{"compound": "bare Cu(111) versus methylated amorphous SiO2 (a model of SiOCH), with 2.8 Si-CH3 and 1.4 OH per nm²", "system": "initial uptake of SiH2I2 after the inhibitor butanethiol (100 Pa; a full layer wherever it stays), precursor pressure of 10 Pa", "method": "transition-state theory on rev-vdW-DF2//r2SCAN+rVV10 (no better than guessing on published processes)", "remark": "this method missed its lab check on sticking probabilities; first steps on ideal surfaces, not a film's selectivity; one patch of a glass that a learned potential made; the limits are for a further step that takes 1 s or no time; the slab may have a lower form; this approach missed its lab check on selectivity", "lower limit of log10 of the uptake rate on Cu(111) over that on SiOCH (250 °C)": -14.8, "upper limit of log10 of the uptake rate on Cu(111) over that on SiOCH (250 °C)": -12.3}